Simulation summary

* Zr–O bond cleavage in Zr(OH)F2-OZr(OH)3 (a cluster model of ZrO2) by F⁻ in aqueous solution, microsolvated by 3 extra waters, 1 mol/L etchant, metal binds the entering ligand first: ωB97M-V/SMD//B3LYP-D4 (remark: this method missed its lab check; the metal has fewer neighbors than in many solids, so may react far more easily than its film; the metal may hold too few waters; ωB97M-V's barriers on metals are below measured ones; forms with a further bridge, which can be much lower, were left out) gas-phase electronic contribution to ΔG‡ at 25 °C 52.0 kJ/mol, implicit-solvent correction to the activation free energy at 25 °C 3.6 kJ/mol, vibrational zero-point term in the activation Gibbs energy at T = 25 °C 3.3 kJ/mol, thermal enthalpy contribution to the Gibbs free energy of activation at 25 °C -2.8 kJ/mol, ΔG‡ − ΔH‡ at 25 °C (entropic term, −TΔS‡) 7.3 kJ/mol
* the aqueous cleavage of the Ge-Ge bond of GeH2(GeH3)-GeH3 (a cluster model of germanium) by OH⁻, 1 further explicit water, etchant at 1 mol/L, direct path with no adduct: ωB97M-V/SMD//B3LYP-D4 (remark: this method missed its lab check; with so few waters the barrier may be far off; ωB97M-V's barriers for Ge and SiGe are far above those from measured etch rates) gas-phase electronic contribution to ΔG‡ at 25 °C -66.9 kJ/mol, implicit-solvent correction to the activation free energy at 25 °C 124.8 kJ/mol, vibrational zero-point term in the activation Gibbs energy at T = 25 °C -6.3 kJ/mol, thermal enthalpy contribution to the Gibbs free energy of activation at 25 °C 1.1 kJ/mol, ΔG‡ − ΔH‡ at 25 °C (entropic term, −TΔS‡) 38.6 kJ/mol